Simulation summary

transition-state theory on optB88-vdW//r2SCAN+rVV10 gives the reaction MoO2Cl2 → MoO2Cl* + Cl* at a full inhibitor layer of acetylacetone (enol) (bound by Hacac + OH* → C5H7O2* + H2O; 3.3 per nm²) on amorphous HfO2 film surface with an areal OH density of 6.7/nm² (surface cell area 1.19 nm², p = 10 Pa) (remark: not checked against measurements; from a constrained structure, not a true saddle; one patch of a glass that a learned potential made; the top may be a constrained point on the way into the layer; with estimated vibrations) a log10 of the rate constant of the reaction from the adsorbed state in s⁻¹ (400 °C) of 4.6.
transition-state theory on HSE06-D3(BJ)//r2SCAN+rVV10 gives the reaction EtSH → SEt* + H* (by S-H scission, opening one of the surface's Si-O bonds; EtSH = ethanethiol) on amorphous SiO2 film surface with an areal OH density of 4.1/nm² (surface cell area 1.45 nm², p = 10 Pa) (remark: r2SCAN+rVV10 missed its lab check on sticking probabilities; a lower path may exist; one patch of a glass that a learned potential made; the slab has a lower form; with estimated vibrations) a log10 of the rate constant of the reaction from the adsorbed state in s⁻¹ (250 °C) of -6.4.
transition-state theory on optB88-vdW//r2SCAN+rVV10 gives the reaction [C5HF6O2]* + MoO2Cl2 → Cl* + [C5HF6O2]MoO2Cl at a full inhibitor layer of hexafluoroacetylacetone (enol) (bound by Hhfac + NH2* → C5HO2F6* + NH3; 1.7 per nm²), less one molecule per cell, on a-Si3N4 with 4.3 NH2/nm² and 4.3 NH/nm² (surface cell area 1.16 nm², p = 10 Pa) (remark: not checked against measurements; its edge-sharing tetrahedra may be unusually reactive; one patch of a glass that a learned potential made; the slab has a lower form; with estimated vibrations) a log10 of the rate constant of the reaction from the adsorbed state in s⁻¹ (400 °C) of -5.0.
transition-state theory on HSE06-D3(BJ)//r2SCAN+rVV10 predicts that the reaction Hf(NMe2)4 → Hf(NMe2)3* + NMe2* (Hf(NMe2)4 = tetrakis(dimethylamido)hafnium) at a full inhibitor layer of (dimethylamino)trimethylsilane (bound by SiMe3(NMe2) → SiC4H12N* + CH3*; 0.9 per nm²) on bare amorphous Al2O3 (1.11 nm² cell, gas at 10 Pa) (remark: not checked against measurements; an unconfirmed saddle; one patch of a glass that a learned potential made; with estimated vibrations) has a log10 of the rate constant of the reaction from the adsorbed state in s⁻¹ (250 °C) of -5.6.
transition-state theory on rev-vdW-DF2//r2SCAN+rVV10 predicts that the reaction AlMe3 → C3H8Al* + H* (by C-H scission; AlMe3 = trimethylaluminium) at a full inhibitor layer of acetic acid (bound by AcOH → C2H3O2* + ½ H2; 7.4 per nm²) on clean W(110) surface (surface cell area 1.48 nm², p = 10 Pa) (remark: not checked against measurements; the inhibitors move aside, over an unknown barrier; with estimated vibrations) has a log10 of the rate constant of the reaction from the adsorbed state in s⁻¹ (250 °C) of -22.9.
transition-state theory on rev-vdW-DF2//r2SCAN+rVV10 gives the reaction O-H* + HfCl4 → O-HfCl3* + HCl at a full inhibitor layer of butylphosphonic acid (bound by BuPO3H2 + OH* → PC4H10O3* + H2O; 3.4 per nm²), less one molecule per cell, on amorphous TiO2 film surface with an areal OH density of 4.1/nm² (surface cell area 1.46 nm², p = 10 Pa) (remark: not checked against measurements; from a constrained structure, not a true saddle; one patch of a glass that a learned potential made; the products lie above the transition state; the reference layer relaxed to a lower form; with estimated vibrations) a log10 of the rate constant of the reaction from the adsorbed state in s⁻¹ (250 °C) of -5.1.
transition-state theory on optB88-vdW//r2SCAN+rVV10 predicts that the reaction [C5H13O2Si]* + Ru(tmm)(CO)3 → [C5H13O2Si]Ru(tmm)(CO)2* + CO (Ru(tmm)(CO)3 = tricarbonyl(trimethylenemethane)ruthenium) at a full inhibitor layer of trimethoxy(propyl)silane (bound by Si(nPr)(OMe)3 + H* → SiC5H13O2* + CH4O; 1.6 per nm²) on amorphous Ta2O5 film surface with an areal OH density of 4.7/nm² (surface cell area 1.27 nm², p = 10 Pa) (remark: not checked against measurements; an unconfirmed saddle; one patch of a glass that a learned potential made; the slab has a lower form; with estimated vibrations) has a log10 of the rate constant of the reaction from the adsorbed state in s⁻¹ (250 °C) of -4.6.
transition-state theory on optB88-vdW//r2SCAN+rVV10 predicts that the reaction [C4H9S]* + RuCpEt(CO)2 → [C4H9S]Ru(C5H5)Et(CO)* + CO (RuCpEt(CO)2 = dicarbonyl(cyclopentadienyl)(ethyl)ruthenium) at a full inhibitor layer of butanethiol (bound by BuSH → C4H9S* + ½ H2; 5.7 per nm²), less one molecule per cell, on clean Ru(0001) surface (surface cell area 1.57 nm², p = 10 Pa) (remark: not checked against measurements; from a constrained structure, not a true saddle; with estimated vibrations) has a log10 of the rate constant of the reaction from the adsorbed state in s⁻¹ (250 °C) of -14.8.